Calculated properties

Formula	Space group	Case	Functional	Remark	Result
hydroxylated (101) face of α-cristobalite SiO2 with 4.9 OH nm⁻² present as single silanols	-	band of the antisymmetric Ru-C stretch of C bonded to O and Ru (one mode per cell) at the reacting site after the step O-H* + RuCpEt(CO)2 → O-Ru(C5H5)(CO)2* + C2H6, cell covering 1.6 square nanometres	r2SCAN+rVV10	such values missed their lab check in r2SCAN+rVV10; the product may have lower forms	harmonic frequency 503 cm⁻¹; harmonic vibrational frequency upon H-to-D isotopic substitution 498 cm⁻¹
aqueous conversion of [Hf(C6H6NO6)(OH)(H2O)3] (dodecahedral, singlet, ligand bound by 1 amine N and 3 carboxyl O) to [Hf(C6H6NO6)(OH)(H2O)] (octahedral, singlet, ligand bound by 1 amine N and 3 carboxyl O)	-	balanced by liquid water; ligand, in any protonation state: nitrilotriacetate	LC-ωPBE-D3(BJ)/SMD//B3LYP-D4 with no outer waters	not checked against measurements	standard Gibbs free energy change at 25 °C 8.5 kJ/mol
the reaction Al(N(CH3)2)2(Cp)* → Al(N(CH3)2)2* + (Cp)* on Al-terminated D023-ZrAl3(110)	-	-	rev-vdW-DF2	this method puts whole depositions too far uphill	surface reaction energy ΔE, each adsorbate in its own cell -0.18 eV
one gallium atom on free-standing monolayer 1H-WSe2 with a vacancy of one tungsten and three of its selenium neighbours (cut from the upper face)	-	at its most stable site	r2SCAN+rVV10	-	z − z_mid, with z_mid the mid-plane of the sheet 0.18 Å; Bader charge of Ga 0.49 e; Hirshfeld magnetic moment of Ga 0.02 Bohr magnetons; total spin moment M_tot 1 Bohr magnetons; minimum Ga–Se distance 2.48 Å; minimum Ga–W distance 2.67 Å
tetragonal Sn	I4_1/amd, #141	white-tin structure type, loaded in tension along [110], other stresses relaxed	r2SCAN	-	dilatation at 15% applied strain in tension 5.0 %
InGaZnO4 in the amorphous phase	-	O atom (bonded to 1 In, 1 Ga and 2 Zn; 3.21 Å from the defect) at an O vacancy with one H 2.3 Å away (charge -1; as H on metal; the missing O was bonded to 1 In and 2 Ga; the metals nearest to the vacant site are Ga at 1.5 Å, Zn at 1.6 Å, Zn at 2.3 Å, Ga at 2.5 Å and Ga at 3.0 Å)	r2SCAN	such values missed their lab check; a learned potential made the glass; metals trap two of the electrons, and in HSE06 such forms are almost never as stable as charge +1	¹⁷O NMR quadrupolar coupling parameter C_Q -1.58 MHz; asymmetry parameter of the nuclear quadrupole interaction 0.15
trigonal W2C	P-31m, #162	Ta diffusing interstitially	r2SCAN	-	Bader atomic charge of tantalum in the transition-state configuration 0.85 e; m_Ta at the TS 0 Bohr magnetons; relaxation volume at the saddle point 20.9 Å³; nearest tantalum-carbon distance at the transition state 2.21 Å; nearest tantalum-tungsten distance at the transition state 2.49 Å
single S dopant replacing a host atom 2.5 Å under the Mo(111) surface	-	-	r2SCAN+rVV10 on rescaled rev-vdW-DF2 geometries	the same calculation in rev-vdW-DF2 missed its lab check on pure metals	E_f(S_Mo) referenced to H2S(g) − H2(g) and solid Mo 1.61 eV; energy of the impurity at this site relative to the same kind of site 5.2 Å deep (negative means more stable here) -0.07 eV
amorphous Ga-Zn-O with Ga:Zn = 1:1	-	Zn atom (bonded to 4 O at 1.90 to 2.14 Å), non-defective cell, melt-quench realization 7	r2SCAN	such values missed their lab check; a learned potential made the glass	⁶⁷Zn NMR quadrupolar coupling parameter C_Q -31.3 MHz; asymmetry parameter of the nuclear quadrupole interaction 0.76
OH-terminated α-Al2O3(0001) with 15.3 bridging OH nm⁻²	-	gain peak (mostly the O-H stretch of hydrogen-bonded OH bonded to two Al and Hf; the higher in wavenumber of 2 such) in the infrared difference spectrum (after less before, reacting groups only, field normal to the surface, 20 cm-1 line width) of the step O-H* + Hf(OMe)4 → O-Hf(OMe)3* + MeOH, cell covering 1.4 square nanometres	r2SCAN+rVV10	not checked against measurements; the product may have lower forms	integrated absorption intensity A gained per cell, as for one IR line of equal height 3.5 km/mol
Ga dangling bond with three As back-bonds plus an added Cl atom near the interface between Al2O3 and In0.5Ga0.5As(110)	-	depth 1.1 Å in In0.5Ga0.5As from interface 1, upper In0.5Ga0.5As(110)/Al2O3 interface	r2SCAN	one site in one model; the site was built around H, so may be tight; a lower structure may be missing; the passivant also bonds to other atoms; not checked against measurements	Cl binding energy at fixed charge state q = 0 (free-atom reference, positive = bound) 3.83 eV; binding energy relative to an isolated Cl atom (positive if bound) with the Fermi level at the valence band maximum of In0.5Ga0.5As 3.10 eV; binding energy with respect to free atomic chlorine for a mid-gap Fermi level in In0.5Ga0.5As (positive means favourable) 3.20 eV; E_bind(Cl) (isolated-atom reference, exothermic positive, EF = E_CBM of In0.5Ga0.5As) 3.30 eV
Al3Sc	Pm-3m	L12 structure, under a constant hydrostatic pressure of 4 GPa, in tension along [111], other stresses relaxed, stress and strain counted from the hydrostatic state	r2SCAN	-	lateral strain in the [1-10] direction at 1% elongation -0.1 %; lateral strain in the [1-10] direction at 2.5% elongation -0.4 %; lateral strain in the [1-10] direction at 5% elongation -0.7 %; lateral strain in the [1-10] direction at 7.5% elongation -1.0 %; lateral strain in the [1-10] direction at 10% elongation -1.2 %; lateral strain in the [1-10] direction at 12.5% elongation -1.3 %
4H-SiC	P6_3mc, #186	vanadium at the Si position neighboring Cl at the C position, ground-state configuration in each charge state	HSE06	not checked against measurements	lowest eigenvalue of the elastic dipole tensor in charge state +3, with the Fermi level at the VBM (positive for lattice expansion) 0.0 eV; median eigenvalue of Pij for q = +3 and EF = Ev (positive = lattice expansion) 26.8 eV; P1 in the +3 charge state for EF = Ev (elastic dipole principal values ordered P1 ≥ P2 ≥ P3, positive for dilatation of the crystal) 27.3 eV
amorphous In-Ga-Zn oxide (In:Ga:Zn = 1:3:6)	-	Zn atom (bonded to 4 O; to 5 O without the defect; 3.28 Å from the defect) at interstitial H (charge -1; as H on metal; nearest metals Zn at 1.6 Å, Zn at 1.7 Å, Zn at 2.8 Å, Zn at 2.8 Å and Ga at 2.9 Å)	r2SCAN	such values missed their lab check; a learned potential made the glass; usually not the lowest form at this charge; includes a lasting rearrangement of the glass	⁶⁷Zn NMR quadrupolar coupling parameter C_Q -20.3 MHz; asymmetry parameter of the nuclear quadrupole interaction 0.81
amorphous In2O3	-	In atom (bonded to 6 O at 2.01 to 2.48 Å), defect-free, quenched sample 7	r2SCAN	such values missed their lab check, which had only other elements; a learned potential made the glass	¹¹⁵In quadrupolar coupling constant C_Q -191 MHz; asymmetry parameter of the nuclear quadrupole interaction 0.56
amorphous In-Ga-O with In:Ga = 1:5	-	O atom (bonded to 4 Ga; 3.89 Å from the defect) at interstitial H (charge -1; as H on metal; nearest metals Ga at 1.6 Å, Ga at 1.7 Å, Ga at 2.7 Å, Ga at 3.1 Å and Ga at 3.1 Å)	HSE06 on r2SCAN geometries	such values missed their lab check; a learned potential made the glass; usually not the lowest form at this charge; the sign means little, as η is near 1	¹⁷O NMR quadrupolar coupling parameter C_Q -3.34 MHz
W(110)-(2×1) with 0.5 ML of O in threefold hollow sites	-	Cl atom (in ClMoO2; bonded to Mo) of reacted MoO2Cl2 (split into ClMoO2 (on W) and Cl (on W)), adsorption density 0.88 nm⁻²	r2SCAN ΔSCF on r2SCAN+rVV10 geometries	not checked against measurements; other products may be lower	BE(Cl 2p3/2) + Φ(adsorbate-free surface) − BE(Cl 2p3/2, Cl bonded to Mo in MoO2Cl2 gas) -3.08 eV; Cl 2p3/2 BE shift, initial-state part (adsorbate-free surface WF added, reference: Cl bonded to Mo in gas-phase MoO2Cl2) -0.75 eV; Cl 2p3/2 BE shift due to final-state effects, referenced to Cl bound to Mo in MoO2Cl2 vapor (WF of the adsorbate-free surface added to the BE) -2.33 eV
the reaction 5 NiAl(s) + Ni(PF3)4(g) → 4 AlF3(s) + 3 Ni2P(s) + AlP(s)	-	-	r2SCAN+rVV10//rev-vdW-DF2	this method missed its lab check, putting depositions too far uphill	Gibbs free energy of reaction at 200 °C and 1 bar partial pressure of each gas -18.78 eV; Gibbs free energy of reaction at 300 °C and 1 bar partial pressure of each gas -18.45 eV; Gibbs free energy of reaction at 400 °C and 1 bar partial pressure of each gas -18.12 eV
thermal ALD of MoSi2 on Si-terminated hexagonal MoSi2(10-11) from Mo(N(CH3)2)4, then SiH4	-	doses: 10 Pa for 2 s then 100 Pa for 10 s, with 5 s purges	a mean-field microkinetic model on r2SCAN+rVV10//rev-vdW-DF2 (worse than guessing on published processes)	this model missed its lab check; growth from the precursor alone may be false; the model has no sink for the precursor's carbon, so any that stays limits growth; saturation is unsure, as dense layers rebuild the surface; unlimited, CVD-like growth from an endless supply of gas, off the film's composition, with solid MoC favoured	net areal density of Mo atoms added per cycle at 400 °C 120000 atoms/nm²; net areal density of Si atoms added per cycle at 400 °C 12000 atoms/nm²
monoclinic ZrO2	P21/c	Al on Zr's site next to La on Zr's site, charge -1, spin 1/2, about C1 symmetry, nucleus: Zr with 7 O at 2.03 to 2.36 Å, 2.15 Å from the atom with the most spin	HSE06	this charge is never the stable one; the isotropic part is numerically unsure by about 3 MHz; the isotropic part lacks core polarization	A(⁹¹Zr) principal value (smallest in magnitude) 12.8 MHz; ⁹¹Zr principal hyperfine coupling constant of intermediate magnitude 14.2 MHz; A(⁹¹Zr) principal value (largest in magnitude) 15.2 MHz
reaction Ru(CH2CHCHCH2)(PhEt)* → Ru(CH2CHCHCH2)* + PhEt* on Ru(10-15) precovered with 5.9 CO per nm²	-	1.69 nm² cell, PhEt: ethylbenzene	harmonic transition-state theory on optB88-vdW//rev-vdW-DF2	the same calculation in rev-vdW-DF2 missed its lab check on clean surfaces' barriers; an adsorbed state may be short-lived; the saddle is mainly another motion than the bond's breaking; may be too fast, as any rise to the separated fragments isn't counted	log10 kf(200 °C) in s⁻¹ 12.3; log10 kf(300 °C) in s⁻¹ 12.2; log10 kf(400 °C) in s⁻¹ 12.2
bare monoclinic HfO2(001) substrate	-	ordered monolayer of the thiol C11H22S (R-SH → RS* + H*, R = undec-10-enyl, H* on a surface anion), 3.79 molecules per square nanometre, with 1 in the computational cell	optB88-vdW on rev-vdW-DF2 geometries	this kind of calculation missed its lab check; such changes were mostly too negative; the surface may rebuild to a lower form	work function change upon coating (vacuum level shift, no band bending) -0.22 eV
P-4m2 GaAlAs2 doped with 1.4×10²¹ cm⁻³ Be (12.5% of the Al sites)	-	ordered alloy, neutral dopants in a periodic supercell, undoped r2SCAN lattice parameters, without SOC	TASK on r2SCAN geometries	not checked against measurements	EV − EF (undoped host with the same number of holes in jellium) 0.294 eV
amorphous In-Ga-Zn oxide (In:Ga:Zn = 1:1:4)	-	O atom (neighbours Zn at 1.99 Å (which has 4 O), Zn at 2.07 Å (3 O), In at 2.11 Å (5 O), In at 2.22 Å (6 O); 3.22 Å from the defect) at an O vacancy (charge 0; the missing O was bonded to 4 Zn; nearest metals Zn at 1.6 Å, Zn at 1.7 Å, Zn at 1.8 Å, Zn at 1.8 Å and Ga at 3.5 Å)	LAK on r2SCAN geometries	such values missed their lab check; a learned potential made the glass; the sign means little, as η is near 1	¹⁷O NMR quadrupolar coupling parameter C_Q -1.50 MHz; asymmetry parameter of the nuclear quadrupole interaction 0.94
V_As–F complex near the interface of Al2O3 with In-terminated InAs(001)	-	d = 2.0 Å into InAs, measured from interface 1 (Al2O3 on the upper, cation-terminated (001) face of InAs)	HSE06	one site in one model; one charge is only metastable; includes a wider rearrangement of the stack; its depth differs with its charge; this method missed its lab check	Et − Ev (+2/+1), InAs 0.75 eV; Et − Ev (+2/0), InAs 0.61 eV; Et − Ev (+1/0), InAs 0.47 eV
orthorhombic TiSi	Pnma, #62	O atoms dispersed at random in the lattice interstices, N_defects/N_sites = 12.0/100, static ions, directional average	LDA + Kubo-Greenwood on PBEsol geometries	not checked against measurements; may be somewhat high, as the method gives the perfect crystal a resistivity too; the host has few or slow carriers, so it may be off severalfold; a cell changed shape, which a film might not allow	residual resistivity ρ0 210 μΩ-cm; ρ_res/c (c = defect concentration) 18 μΩ cm per % of sites
e⁻ + MoCl5(py) → MoCl4(py)⁻ + Cl (gas-phase DEA)	-	py: pyridine	ωB97M-V//ωB97X-D3(BJ)	not checked against measurements; far from the other functionals	thermochemical threshold at 0 K -1.08 eV
initial complex formed between Ti(NH2)Cl3 and NH3 in the gas phase before protolytic cleavage to Ti(NH2)2Cl2 and HCl	-	spin multiplicity 1	ωB97M-V//ωB97X-D3(BJ)	not checked against measurements	298 K enthalpy referenced to the isolated reactants -65.0 kJ/mol
cluster of 2 niobium atoms on an octahedrally coordinated (1T) SnS2 monolayer	-	minimum-energy geometry found, adsorbate–surface reaction allowed	rev-vdW-DF2	the same calculation in r2SCAN+rVV10 missed its lab check; it reacts with the surface, and a lower structure may well be missing; the program warned about an electronic state	cohesive energy per atom of the adsorbed cluster, including its bonding to the surface, vs. free atoms (positive = bound) 7.43 eV
the reaction CoCp(CO)2* → CoCp(CO)* + CO* on Co/Si-terminated CoSi(100) precovered with 2.6 N(CH3)2 per nm²	-	1.56 nm² cell	harmonic transition-state theory on RPBE//rev-vdW-DF2	no saddle, as the path falls straight to the products; may be too fast, as any rise to the separated fragments isn't counted	decadic logarithm of the reactive sticking coefficient at 300 °C in the absence of blocking by the layer -12.2
Si	-	substitutional Bi atom neighboring a substitutional Au atom, charge -1, spin 1/2, about C1 symmetry, nucleus: Si with 3 Si at 2.32 to 2.36 Å and 1 Au at 2.38 Å, with the most spin	HSE06	-	net spin within the atom's Voronoi cell 0.205 electrons; s contribution to the site's PAW-sphere spin magnetisation 0.013 electrons; net p-electron spin within the atom's projector augmented-wave sphere 0.077 electrons; atomic d spin population ρd (PAW sphere) 0.001 electrons
polar orthorhombic (Pca21) HfO2 with Se on 3.12% of the anion sites	-	Hf32O62Se2 periodic cell, no epitaxial constraint, relaxed lattice	r2SCAN	not checked against measurements	K_VRH 207 GPa; Hill-averaged shear modulus 100 GPa